Computed values

crystal; space group; system; functional; remark; result
Bi3AuCu2Ca6; No. 71; -; PET-OMat-S (machine-learned potential); -; "speed of sound (shear waves, polycrystal) 1.831 km s⁻¹; Debye temperature Θ_D from the average sound velocity 201.2 K"
CuRu4Nb3; No. 139; -; PBEsol; -; calculated band gap E_g 0.00 eV
Sn2Au2Sr; No. 11; -; r2SCAN; without LO-TO splitting; maximum zone-center phonon frequency (no LO-TO splitting) 167 1/cm
Ag7Ir; No. 225; -; HSE06; -; "DOS within ~0.2 eV of E_F 0.301 states/eV per atom; modulus of rigidity (Hill average) 34.99 GPa; Young's modulus (Voigt–Reuss–Hill average) 95.17 GPa; C11 137.9 GPa; C12 100.8 GPa; C44 53.48 GPa"
Sn2TiZr5; No. 139; +1.5% shear deformation between [001] and [110]; HSE06; without LO-TO splitting; maximum zone-center phonon frequency (no LO-TO splitting) 199 1/cm
purple plague (AuAl2); No. 225; -; vdW-DF; without LO-TO splitting; maximum zone-center phonon frequency (no LO-TO splitting) 242 1/cm
CuGa3As2Se2; P-4m2; at 1.5 GPa; HSE06; -; volumetric strain -2.069 %
Hg4SSeTe2; No. 166; under 1.5 GPa pressure; r2SCAN; -; cell volume per atom 24.7 Å³ per atom